formula; case; functional; remark; integrated IR absorption intensity per cell, polarised along the surface normal [km/mol]
α-cristobalite SiO2(101) with 4.9 single silanols per nm²; "band of the bend of OH bonded to Si (mixed with the Si-O stretch of OH bonded to Si; motion of the slab's own bonds; the 3rd highest in wavenumber of 3 such; one mode per cell) at the reacting site after the step Hf-O-H* + ZnEt2 → Hf-O-ZnEt* + C2H6 (earlier: HfCl4 binds at O-H and loses Cl as HCl, then H2O replaces the grafted group's Cl with OH, releasing HCl (three times)), 1.6 nm² cell"; r2SCAN+rVV10; "not checked against measurements; the product may have lower forms"; 56
uncovered hexagonal La2O3(0001); "band of the antisymmetric La-O stretch of O bonded to three La and Mo (mixed with the La-O stretch of O bonded to La and Mo; 2 modes per cell) at the reacting site after the step MoO2Cl2 → MoO2Cl* + Cl*, 1.2 nm² cell"; r2SCAN+rVV10; "not checked against measurements; the product may have lower forms; less sure, as it couples to atoms that were held"; 0.1
Ru(0001) surface with a (2×2) overlayer of O in hcp hollows at 0.25 ML coverage; band of the Ru-O stretch of O bonded to three Ru and Si (one mode per cell) at the reacting site after the step SiMe3(NMe2) → SiMe3* + NMe2*, 1.0 nm² cell; rev-vdW-DF2; "not checked against measurements; the product may have lower forms"; 0.0
β-Si3N4(0001) (NH2: 6.0 nm⁻², NH: 6.0 nm⁻²); band of the rock of NH2 bonded to Si (2 modes per cell) at the reacting site after the step N-H* + SiPh(OMe)3 → N-SiPh(OMe)2* + MeOH, 1.5 nm² cell; GGA-PBEsol; "not checked against measurements; the product may have lower forms"; 15
hydroxylated monoclinic HfO2(-111), with 2.3 terminal OH and 2.3 bridging OH per nm²; "band of the Hf-O stretch of O bonded to Hf and Si (mixed with the antisymmetric Hf-O stretch of O bonded to three Hf and Si; one mode per cell) at the reacting site after the step O-H* + Si2Cl6 → O-Si(SiCl3)Cl2* + HCl (SiCl3 = trichlorosilyl), 1.3 nm² cell"; r2SCAN+rVV10; "not checked against measurements; the product may have lower forms"; 19
hydroxylated (001) surface of monoclinic ZrO2 with 7.5 bridging OH groups per nm²; "band of the bend of OH bonded to two Zr (mixed with the antisymmetric Zr-O stretch of OH bonded to two Zr; the 4th highest in wavenumber of 4 such; one mode per cell) at the reacting site after the step O-H* + HfCl4 → O-HfCl3* + HCl, 1.1 nm² cell"; rev-vdW-DF2; "not checked against measurements; the product may have lower forms; less sure, as it couples to atoms that were held"; 2.4
hydroxylated α-Al2O3(0001) slab bearing 15.3 bridging OH per square nanometer of surface; "band of the antisymmetric Si-C stretch of CH3 bonded to Si (mixed with the rock of CH3 bonded to Si; one mode per cell) at the reacting site after the step O-H* + SiMe2(NMe2)2 → O-SiMe2(NMe2)* + HNMe2, 1.4 nm² cell"; GGA-PBEsol; "not checked against measurements; the product may have lower forms"; 0.7
clean Mo(110); band of the torsion of CH3 bonded to C (3 modes per cell) at the reacting site after the step SiH3(NiPr2) → SiH3* + NiPr2*, 1.1 nm² cell; rev-vdW-DF2; "not checked against measurements; the product may have lower forms"; 0.0